formula & space group & method & magnetic anisotropy constant [MJ/m³] & magnetic anisotropy energy [meV per magnetic atom] & lab value \\
\hline
goethite (FeO(OH)) & Pnma & r2SCAN + SOC & 0.16 & 0.036 & magnetic anisotropy constant 0.06 MJ/m³ (α (goethite)) \\
IrS4V2 & C2/m, no. 12 & r2SCAN + SOC & 1.58 & 0.56 & - \\